DFT results

NbW₃ (Cmmm), under biaxial strain of -1.5% in the (001) plane / DFT-PBEsol / maximum first-shell Nb–neighbour separation r_max: 2.807 Å / (001) out-of-plane strain: 1.345 %
K₆NbSe₁₆Ta (C2), under biaxial strain of -2% in the (001) plane / DFT-PBE / maximum first-shell Nb–neighbour separation r_max: 2.669 Å / (001) out-of-plane strain: 2.291 %